Simulation summary

palladium germanide Pd5Ge3 (C2/c); r2SCAN; shear modulus: 35 GPa; Young's modulus: 97 GPa
Ag2Te3O8 (P21/c); r2SCAN; shear modulus: 26 GPa; Young's modulus: 61 GPa
BeSiAs2 (Pmc21); r2SCAN; net moment: 0.00 μB/atom
Zr3AsN3 (C2/m); HSE06; calculated band gap: 0.61 eV
arsenic triiodide (R-3); r²SCAN+rVV10; shear modulus: 9 GPa; Young's modulus: 20 GPa
KHf2S4 (P21/m); r2SCAN; volume: 25.3 Å³/atom
hexagonal cobalt(II) oxide, O self-interstitial; r²SCAN+U; binding energy of one added O atom: -0.96 eV; volume that one added O atom takes up: 0.9 Å³; change of the cell's net moment with one O atom added: 2 μB; size of the change of volume on adding one O atom: 0.9 Å³
intermetallic IrIn (Cmcm); r2SCAN; net moment: 0.00 μB/atom
ThRu2P2 (P3221); r2SCAN; shear modulus: 69 GPa; Young's modulus: 183 GPa
zirconium oxide Zr3O (C2/m); r2SCAN; bulk modulus: 136 GPa
Sc2HfN3 (P-3m1); r²SCAN+rVV10; bulk modulus: 237 GPa
Pb2YSbO6 (C2); r2SCAN; energy of formation: -2.06 eV/atom
strontium copper titanium oxide SrCu2TiO4 (P-1); HSE06; calculated band gap: 2.80 eV
tantalum niobium telluride Ta5Nb2Te (Pmmm), (100) surface; r2SCAN; adsorption energy of H by r2SCAN: -1.08 eV; adsorption energy of Cl by r2SCAN: -2.56 eV; adsorption energy of H less that of Cl by r2SCAN: 1.48 eV
titanium tantalum nitride Ti3TaN5 (Cmmm); r2SCAN; density: 6.94 g/cm³; cohesive energy: 6.70 eV/atom; states at Fermi level: 0.28 per eV per atom
Pt2CoAl (P4/mmm), (212) surface; r2SCAN; surface energy: 1.90 J/m2